Simulation summary

Crystal & Space group & Case & Theory & Remark & Specific surface energy [J m-2] \\
\hline
CsIBr₂ & R3̄m & (101̄0) slab, t_film = 11.1 Å & PBEsol & - & 0.10 \\
GaMo₄GeC₂ & P6̄m2 & (112̄0) slab, t_film = 4.6 Å & r2SCAN & - & 2.15 \\
NiMoB₂ & P2₁/m & (010) slab, t_film = 9.1 Å & mBEEF & doubtful: it includes the strain energy of another functional's geometry & 3.20 \\
SnSb₃ & R3̄m & (0001) slab, t_film = 11.0 Å & PBEsol & - & 0.39 \\
La₃P₂S & P3̄m1 & (112̄0) slab, t_film = 6.3 Å & WC & doubtful: it includes the strain energy of another functional's geometry & 1.39 \\
CoHf₂N₂ & I4/mmm & (001) slab, t_film = 5.8 Å & LDA & doubtful: it includes the strain energy of another functional's geometry & 1.95 \\
SnMg₂SrSi & I4mm & (100) slab, t_film = 4.6 Å & PET-MAD-S 1.6 (machine-learned potential) & - & 0.86 \\
Sn₆Ru₄Y & I4̄2m & (001) slab, t_film = 9.8 Å & r2SCAN & - & 1.54 \\
AlAg₂Y₃ & P3̄m1 & (101̄0) slab, t_film = 4.4 Å & rev-vdW-DF2 & doubtful: it includes the strain energy of another functional's geometry & 1.24 \\
VTiO₄ & C222₁ & (110) slab, t_film = 13.8 Å & PBEsol & - & 0.69 \\
In₄AgAu & P4/mmm & (101) slab, t_film = 7.6 Å & HSE06 & doubtful: it includes the strain energy of another functional's geometry & 0.59 \\
MnAu2Sn6 & Immm & (001) surface, 14.3 Å film & r2SCAN & doubtful: it includes the strain energy of another functional's geometry & 0.49 \\
Ni₂Pt₂Co₃Fe₃ & P4mm & (110) slab, t_film = 5.9 Å & HSE06 & doubtful: it includes the strain energy of another functional's geometry & 2.19 \\
Al₂GaAuLa & Imm2 & (100) slab, t_film = 6.5 Å & HSE03 & doubtful: it includes the strain energy of another functional's geometry & 1.21 \\
Tl₃SeF & P2₁/m & (010) slab, t_film = 6.3 Å & BEEF-vdW & doubtful: it includes the strain energy of another functional's geometry & 0.17 \\
NbAgCs₂S₄ & Fddd & (010) slab, t_film = 17.6 Å & LDA & doubtful: it includes the strain energy of another functional's geometry & 0.25 \\